Ac2AgO4 [I4/mmm]; r2SCAN meta-GGA; theoretical density 8.94 g/cm³; energy relative to competing phases -32 meV/atom; crystal binding energy relative to isolated atoms 5.75 eV atom⁻¹; total DOS at the Fermi energy 0.08 per eV per atom
EuRu2Si2 [I4/mmm]; r2SCAN meta-GGA; theoretical density 7.84 g/cm³; energy relative to competing phases -118 meV/atom; crystal binding energy relative to isolated atoms 5.64 eV atom⁻¹; total DOS at the Fermi energy 0.66 per eV per atom
Na2Pt(OH)6 (sodium hexahydroxyplatinate) [P-3]; r2SCAN+rVV10; theoretical density 4.37 g/cm³; energy relative to competing phases -34 meV/atom; crystal binding energy relative to isolated atoms 3.86 eV atom⁻¹
TaIrGe [F-43m]; r2SCAN meta-GGA; theoretical density 13.82 g/cm³; energy relative to competing phases -190 meV/atom; crystal binding energy relative to isolated atoms 7.02 eV atom⁻¹
Mg2GeO4 (magnesium orthogermanate) [Fd-3m]; GGA-PBE; theoretical density 4.23 g/cm³; crystal binding energy relative to isolated atoms 5.05 eV atom⁻¹; vs expt.: density = 4.389 g/cm³ (spinel, single crystal, 298 K)
KTlAg2S2 [Pm]; r2SCAN+rVV10; theoretical density 5.70 g/cm³; energy relative to competing phases 46 meV/atom; crystal binding energy relative to isolated atoms 3.14 eV atom⁻¹
FeTcI6 [Pm]; r2SCAN+rVV10; theoretical density 5.19 g/cm³; energy relative to competing phases 22 meV/atom; crystal binding energy relative to isolated atoms 2.78 eV atom⁻¹
NaIrGe4 [I4/mcm], no spin; r2SCAN meta-GGA; theoretical density 6.89 g/cm³; crystal binding energy relative to isolated atoms 4.08 eV atom⁻¹; total DOS at the Fermi energy 0.17 per eV per atom
Cr3OsH2 [P-6m2]; GGA-PBE; theoretical density 10.83 g/cm³; energy relative to competing phases 35 meV/atom; crystal binding energy relative to isolated atoms 4.19 eV atom⁻¹; total DOS at the Fermi energy 0.84 per eV per atom
Li11BiO8 [P-1]; r2SCAN meta-GGA; theoretical density 3.64 g/cm³; energy relative to competing phases 32 meV/atom; crystal binding energy relative to isolated atoms 3.96 eV atom⁻¹
CdCl2-type NiCl2 [R-3m]; r2SCAN+U; theoretical density 3.39 g/cm³; energy relative to competing phases -438 meV/atom; vs expt.: density = 3.55 g/cm³ (hexagonal, 298 K)
LaMnO3 (lanthanum manganite) [Imma]; r2SCAN+U; theoretical density 6.64 g/cm³; energy relative to competing phases -33 meV/atom; total DOS at the Fermi energy 0.04 per eV per atom; vs expt.: LaMnO3 (Pnma): density = 6600 kg/m³, or 6.6 g/cm³ (298 K, from lattice constants)
Mn3Sb2Te [Cmcm]; r2SCAN meta-GGA; theoretical density 6.51 g/cm³; energy relative to competing phases 70 meV/atom; crystal binding energy relative to isolated atoms 3.12 eV atom⁻¹; total DOS at the Fermi energy 0.44 per eV per atom
K2Na3Mn2I9 [R3]; r2SCAN meta-GGA; theoretical density 3.19 g/cm³; energy relative to competing phases 57 meV/atom; crystal binding energy relative to isolated atoms 2.66 eV atom⁻¹
Cs2AgFeBr6 [R-3m]; r2SCAN+rVV10; theoretical density 4.79 g/cm³; energy relative to competing phases 2 meV/atom; crystal binding energy relative to isolated atoms 3.10 eV atom⁻¹
CuMgNi3O5 [C2/m]; r2SCAN+rVV10; theoretical density 6.27 g/cm³; crystal binding energy relative to isolated atoms 4.95 eV atom⁻¹
Mn2Os [Fd-3m]; GGA-PBE; theoretical density 14.01 g/cm³; energy relative to competing phases 59 meV/atom; crystal binding energy relative to isolated atoms 5.36 eV atom⁻¹; total DOS at the Fermi energy 1.13 per eV per atom
FePdF4 [Cmmm]; r2SCAN+U; theoretical density 5.02 g/cm³; energy relative to competing phases 142 meV/atom
CaGeF6 [Pna21]; r2SCAN meta-GGA; theoretical density 3.35 g/cm³; energy relative to competing phases 20 meV/atom
Ti2Ni3Sn2 [R3m]; r2SCAN meta-GGA; theoretical density 7.86 g/cm³; energy relative to competing phases 67 meV/atom; crystal binding energy relative to isolated atoms 4.72 eV atom⁻¹; total DOS at the Fermi energy 0.49 per eV per atom
CoFe3O6 [Cm]; r2SCAN+U; theoretical density 4.89 g/cm³
KNa2FeF6 [Fm-3m]; r2SCAN+U; theoretical density 2.57 g/cm³; energy relative to competing phases 229 meV/atom
YRh3B2 [P6/mmm]; r2SCAN meta-GGA; theoretical density 8.87 g/cm³; crystal binding energy relative to isolated atoms 6.24 eV atom⁻¹; total DOS at the Fermi energy 0.36 per eV per atom
Tl2AgBSe4 [P-1]; r2SCAN+rVV10; theoretical density 7.02 g/cm³; crystal binding energy relative to isolated atoms 3.38 eV atom⁻¹